Crystal  Space group  Functional  Result
Bi4Mg5Ca  P-3m1, trigonal  HSE06 hybrid DFT  theoretical smallest direct gap 0.68 eV; theoretical E_gap with SO coupling 0.00 eV
SmAlGe  I41md  r2SCAN meta-GGA  intraband plasma frequency 1.17 eV; root-mean-square Fermi velocity 5.15 ×10⁵ m/s; ρ0 × λ 199 ×10⁻¹⁶ Ω m²; lowest Drude plasma frequency 0.88 eV; highest plasma frequency ωp in any direction 1.29 eV; ρ × λ (best axis) 172 ×10⁻¹⁶ Ω m²
Sn2CoAc  Cmcm, orthorhombic  r2SCAN meta-GGA  average atomic basin volume of actinium from Bader analysis 26.9 Å^3; average atomic basin volume of cobalt from Bader analysis 17.2 Å^3; average atomic basin volume of tin from Bader analysis 28.7 Å^3
AlCr2  I4/mmm, tetragonal  r2SCAN meta-GGA  nearest-neighbour spacing d(Cr–Cr) 2.51 Å; NN Cr–Al separation 2.63 Å